Computed values

Q: What does r2SCAN meta-GGA give for tetragonal Mo₅Si₃ [I4/mcm] (W5Si3-type structure, in shear on (110) along [001], other stresses relaxed)?
A: The bond distance r_Mo–Si (bond with the largest elongation, shear strain 17.5%) is 2.860 Å, the bond distance r_Mo–Si (bond with the largest elongation, shear strain 21%) is 2.948 Å, the bond distance r_Mo–Si (bond with the largest elongation, shear strain 24.5%) is 3.038 Å, the bond distance r_Mo–Si (bond with the largest elongation, shear strain 26.3%) is 3.083 Å, the bond distance r_Mo–Si (bond with the largest elongation, shear strain 28%) is 3.119 Å and the bond distance r_Mo–Si (bond with the largest elongation, shear strain 28.9%) is 3.144 Å.